DFT results

With PBEsol, we obtain for a neutral Al-on-Ge antisite in Ni9AlGe2 (space group P4/mmm) (48-atom cell) an electronic DOS in a window of about ±0.4 eV centered on the Fermi energy of 0.886 states/eV per atom, a spin polarization near the Fermi level of -11.63 % and a maximum spin magnetic moment on a single atom of 0.159 μB.
With HSE06, we obtain for the (100) surface of MgPdAu6 (space group I4/mmm) (6.0 Å film) a calculated E_gap of 0.00 eV.